rev-vdW-DF2 gives the band of the torsion of OH bonded to Hf (the higher in wavenumber of 2 such; one mode per cell) at the reacting site after the step O-Hf(C5H5)(NMe2)(OH)* + H2O → O-Hf(C5H5)(OH)2* + HNMe2 (earlier: HfCp(NMe2)3 binds at O-H and loses NMe2 as HNMe2, then H2O replaces the grafted group's NMe2 with OH, releasing HNMe2) on hydroxylated (101) face of α-cristobalite SiO2 with 4.9 OH nm⁻² present as single silanols (slab model with a cell area of 1.6 nm²) (remark: not checked against measurements; the product may have lower forms; less sure, as it couples to atoms that were held) an infrared intensity (per cell, field normal to the surface) of 59 km/mol.